When MnOZr3 [Pm-3m] (-3% [110] uniaxial strain) is calculated with r²SCAN+SOC, the net magnetic moment is 0.5 μB/atom.
We ran vdW-DF2 on TaAl [P63/mmc] and found that its density of states within about 0.2 eV of the Fermi level is 0.506 states/eV per atom, its mean Fermi velocity is 5.572 10⁵ m/s, its Drude plasma energy (mean over directions) is 5.096 eV, its Drude plasma energy (in the basal plane) is 5.758 eV, its Drude plasma energy (along c) is 3.406 eV and its resistivity times mean free path, ρλ (mean over directions) is 11.69 10⁻¹⁶ Ω m².
We ran GW (G0W0@PBE) on C4Si3Zr [P-4m2] and found that its computed smallest direct gap is 1.434 eV.
When BrCl5Hg4I2 [Fmm2] is calculated with r²SCAN+D4 (remark: doubtful: it includes the strain energy of another functional's geometry), the energy of mixing from Hg2Br3I and Hg2Cl3I in the Pmm2 structure is 4.398 meV/atom.
When In2K3RbSb2 [Pm] is calculated with PBEsol, the formation energy is -0.3 eV/atom.
We ran r2SCAN on Pd4Ti [I4/m] and found that its volume is 15 Å³/atom.
When BiSbS2Te [P2/m] is calculated with PET-OMAD-S+D3(BJ) (machine-learned potential), the volume is 26 Å³/atom.
When NbNiTa [P4/nmm] is calculated with MACE-MPA-0 (machine-learned potential), the highest zone-centre vibration of the computed cell is 221.0 cm⁻¹.
We ran r2SCAN on Be2Hg3Se5 [R3m] and found that its formation energy is -0.4 eV/atom.
When AuPt [P4/mmm] (superlattice with a 3 + 3 repeat) is calculated with PBEsol, the resistivity from phonons at 300 K (in the basal plane) is 14.42 μΩ cm, the resistivity from phonons at 300 K (along c) is 20.95 μΩ cm, the electron-phonon coupling constant λ is 0.555 and the electrons' mean free path at 300 K is 7.381 nm. When Au0.5Pt0.5 (alloy) is measured, the resistivity is 43.5 μΩ cm (quenched single-phase solid solution, approximate maximum near 50% Au).
We ran PBEsol on Au2CuPS4 [I-4] (remark: doubtful: the gap is so narrow that the bands may be inverted) and found that its mean electron effective mass is 0.08 m_e.
We ran PET-MAD-S 1.6 (machine-learned potential) on Al2Cd3O6 [I4/mmm] (at a pressure of 6 GPa) and found that its volume is 11 Å³/atom.